DFT (r2SCAN) run on Ba3CdN2O in P4/mmm, fixed Ba3CoN2O cell finished: lowest optical-branch frequency at the BZ center (negative for an imaginary mode) = 55.21 cm^-1
PET-OMat-S+D3(BJ) (machine-learned potential) run on KLi2Sb in R3m (remark: without LO-TO splitting) finished: highest phonon wavenumber at q = 0 (without LO–TO splitting) = 410 cm^-1
hybrid DFT (HSE06) run on stannite-type Cu2HgSnTe4 finished: enthalpy of formation = -0.27 eV per atom
PBEsol+D3 run on RbLiTeCl6 in P312 (remark: doubtful: it relaxed to a cell whose proportions differ from the given one's by over 8%) finished: harmonic mean of the directional hole effective masses = 2.322 m₀, arithmetic mean of the Voigt and Reuss shear moduli = 5.18 GPa, Hill-averaged Young's modulus = 14.06 GPa, single-crystal elastic constant C11 = 31.91 GPa, single-crystal elastic constant C12 = 21.33 GPa